monoclinic Nb2Se9 (C2/c, monoclinic), Vac_Se[0] (site 2 of 5), Se-rich limit, 44-atom supercell by rVV10 -> E_form 0.67 eV
Mg3Cd3S2Se4 (Cm), neutral Se vacancy (site 4 of 4), 36-atom cell, from the pure elements by hybrid DFT (HSE06) (remark: doubtful: it includes the strain energy of another functional's geometry) -> E_form 3.83 eV
orthorhombic Al3Ta5 (Fmmm, orthorhombic), Vac_Ta[0] (11-fold site), Al-rich limit, 32-atom supercell by rev-vdW-DF2 (remark: doubtful: it includes the strain energy of another functional's geometry) -> E_form 2.50 eV
Zr2Cu2Ga3 (P21/m), neutral H interstitial, 28-atom cell, from the pure elements by DFT (r2SCAN) -> E_form -0.06 eV
monoclinic Pb7STe6 (C2/m, monoclinic), Vac_Pb[0] (site 3 of 4), 42-atom supercell, elemental reference states by r2SCAN+SOC (remark: doubtful: it includes the strain energy of another functional's geometry) -> E_form 1.79 eV
orthorhombic TiSi (Cmcm, orthorhombic), O_i[0], Ti-rich limit, 24-atom supercell by BEEF-vdW (remark: doubtful: it includes the strain energy of another functional's geometry) -> E_form -1.22 eV
rhombohedral In4Ag2PdLa (R-3m, rhombohedral), Vac_In[0] (4-fold site), 32-atom supercell, elemental reference states by DFT (PBEsol) -> E_form 0.90 eV
In5GaSb6 (P1), neutral Sb vacancy (site 3 of 3), 36-atom cell, from the pure elements by vdW-DF3-opt1 (remark: doubtful: it includes the strain energy of another functional's geometry) -> E_form 2.15 eV